Computed values

We ran PBEsol on InGaSe3 (space group Cc, no. 9) and found that its mean electron effective mass is 0.11 electron masses.

When BaAuO2 (space group P63/mmc) is calculated with PBEsol, the volume is 22.6 Å³ per atom.

We ran PET-OMAD-S+D3(BJ) (machine-learned potential) on Ga5AsSb4 (space group Imm2, no. 44) and found that its lowest optical phonon at the zone centre (negative if imaginary) is 44.46 cm⁻¹, its mean lattice thermal conductivity at 300 K is 15.28 W/(m K) and its mean lattice thermal conductivity at 300 K with a single isotope of each element is 15.50 W/(m K).

When In2Ga2PAs3 (space group R3m, no. 160) (under biaxial strain of +2% in the (10-10) plane) is calculated with HSE06, the computed band gap is 0.29 eV.

We ran WC on YScPt4Zn6 (space group Immm) and found that its density of states within about 0.4 eV of the Fermi level is 0.479 states/eV per atom.

When Ca2MgNSb (space group P4/mmm, no. 123) is calculated with PBEsol, the lowest optical phonon at the zone centre (negative if imaginary) is 85.45 cm⁻¹.

When LiSr2AgO4 (space group P4/mmm, no. 123) is calculated with PBEsol, the shear modulus (Hill average) is 51.24 GPa, the Young's modulus (Hill average) is 130.4 GPa, the elastic constant C11 is 237.0 GPa, the elastic constant C12 is 50.73 GPa and the elastic constant C13 is 33.18 GPa.

When LaCuAlSi2 (space group I4mm) is calculated with PET-OMat-S (machine-learned potential), the bulk modulus is 87 GPa.

When TiMnRhGe (space group F-43m, no. 216) (under biaxial strain of -1.6% in the (001) plane) is calculated with MACE-MPA-0 (machine-learned potential), the energy relative to the unstrained cell is 4.759 meV/atom and the mean in-plane stress, positive in tension is -3.432 GPa.

We ran PET-OMAD-S (machine-learned potential) on Mg5S4Se (space group I4/mmm, no. 139) and found that its shear modulus (Hill average) is 49.50 GPa, its Young's modulus (Hill average) is 120.4 GPa, its elastic constant C11 is 135.8 GPa, its elastic constant C12 is 38.12 GPa, its elastic constant C13 is 37.15 GPa and its elastic constant C33 is 138.9 GPa.

We ran r2SCAN on nickel disilicide (space group Pnnm, no. 58) and found that its lattice constant a is 5.534 Å, its lattice constant b is 5.602 Å, its lattice constant c is 2.605 Å, its density is 4.723 g/cm³ and its mean distance to the nearest neighbour is 2.306 Å. Experiment gives NiSi2 (cubic, Fm-3m) a density of 4.83 g/cm³ (298 K).

When BaSnF6 (space group R-3m) (+1% uniaxial strain along [11-20]) is calculated with HSE06, the volume is 15.5 Å³ per atom.